Computed values

monoclinic Ni7Ir3 in C2/m, (11-2) face | RPBE (remark: on (11−2), next to Ir and Ni) | energy of H2O's fragments side by side in RPBE 0.01 eV
orthorhombic Fe5Co6Si in Immm | r²SCAN | shear modulus 120 GPa | Young's modulus 300 GPa
rhombohedral Sc2AsTe in R-3m | r²SCAN | formation energy -1.51 eV per atom
hawleyite (cadmium(II) sulfide) | DD-RSH-CAM with spin-orbit coupling | theoretical excess of the least direct gap over the band gap by DD-RSH-CAM 0.00 eV
cubic Nd4Rh7Bi6 in Im-3m | r²SCAN | formation energy -0.65 eV per atom
triclinic Y16CoW7O48 in P1 | r²SCAN (remark: the magnetic order is undecided) | net magnetic moment 0.04 μB per atom
hexagonal AlZr3N2 in P63/mmc, (10-10) face | r²SCAN (remark: on (10−10), next to Al and Zr) | energy of H2's fragments side by side in r2SCAN -1.98 eV
Nb5C2 in C2/c | LDA | density 8.17 g/cm³ | energy above competing phases 86 meV/atom | states at Fermi level 0.60 per eV per atom
trigonal InGeTe3 in P-31m | r2SCAN+rVV10 | bulk modulus 27 GPa
Heusler Rh2MnGe in Fm-3m | r²SCAN | root-mean-square Fermi velocity 6.51 10⁵ m/s | plasma frequency along a 4.68 eV | plasma frequency along b 4.68 eV | plasma frequency along c 4.68 eV
tetragonal Fe11Ru5 in P4/mmm | r²SCAN | bulk modulus 209 GPa
Sc3CoC4 in Immm | r²SCAN | surface energy of the lowest termination of the easiest face 1.96 J/m² | work function of the lowest termination of the easiest face 1.99 eV
monoclinic Mg3VO4 in P2/c | r2SCAN+U | volume 9.5 Å³ per atom
monoclinic SmAlGe2O7 in P21/c | HSE | formation energy -2.53 eV per atom
rhombohedral Y2AuZn16 in R3m, (01-12) face | r²SCAN | surface energy 1.26 J/m²
tetragonal Ba4YCuW2O12 in P4/mmm | r²SCAN (remark: with most of the surface rearranged) | elongation of the equilibrium shape 1.09 | flatness of the equilibrium shape 1 | mean surface energy of the equilibrium shape 0.99 J/m² | formation energy of a 5 nm particle -2.749 eV per atom | sphericity of the equilibrium shape 0.96
monoclinic calcium disulfate (CaS2O7) in P21/c | r²SCAN | bulk modulus 8 GPa
tetragonal Be7Sn8GeAs16 in I-4 | r2SCANh | theoretical band gap 0.00 eV
Cu2CdSn3S8 in P4332 | r2SCAN+rVV10 | density 4.92 g/cm³ | energy above competing phases -12 meV/atom | cohesive energy 3.73 eV/atom
Ti5Ge4 in Pnma, (101) surface | r²SCAN | work function 4.20 eV
monoclinic TlAgTiTe3 in P21/m | r2SCAN+rVV10 | bulk modulus 36 GPa
monoclinic ZrTiSe4 in P2/m, (001) face | r2SCAN+D4 | surface energy 0.13 J/m²
Lu2TiO5 in Cmcm | DD-r2SCANH with spin-orbit coupling | theoretical band gap 5.71 eV
triclinic CuC3H6S3I in P-1 | DD-r2SCANH with spin-orbit coupling | excess of the least direct gap over the band gap by DD-r2SCANH 0.26 eV
tetragonal SrInP in P4/nmm | rev-vdW-DF2 | volume 28.6 Å³ per atom
monoclinic Na2PdF4 in P21/c | r2SCAN+rVV10 | volume 13.1 Å³ per atom
hexagonal UPd2Al3 in P6/mmm, (11-21) face | r²SCAN | work function 4.05 eV
Fe3GaGe2 in P6/mmm | r²SCAN | density 7.29 g/cm³ | energy above competing phases 1 meV/atom | cohesive energy 4.18 eV/atom | states at Fermi level 0.30 per eV per atom
monoclinic Tl2Te5 in C2/m | HSE | theoretical band gap 0.06 eV
monoclinic zinc tungsten oxide (ZnWO4) in P2/c | HSE | strongest Raman line above 50 cm⁻¹ in HSE06 927 cm⁻¹ | scattering efficiency of the strongest Raman line above 50 cm⁻¹ in HSE06 486.0 10⁻⁹ per cm and steradian | scattering efficiency of all the Raman lines above 50 cm⁻¹, longitudinal ones aside, in HSE06 1356.4 10⁻⁹ per cm and steradian | share of the strongest Raman line in the spectrum's area, in HSE06 36 % | highest vibration at Γ, without the longitudinal shift, in HSE06 927 cm⁻¹ [observed: highest zone-centre phonon 906.9 cm⁻¹ (wolframite, 298 K, highest Raman-active mode, Ag; infrared modes not listed, Raman spectroscopy)]
Sc3SiTe2 in C2/m | r²SCAN | elongation of the equilibrium shape 1.01 | flatness of the equilibrium shape 1.001 | share of the equilibrium shape on its main form of face 67 % | mean surface energy of the equilibrium shape 0.57 J/m² | formation energy of a 5 nm particle -1.071 eV per atom | sphericity of the equilibrium shape 0.81
hexagonal InGaO3 in P63/mmc, (10-10) surface | r²SCAN | adsorption energy of whole H2 in r2SCAN -0.14 eV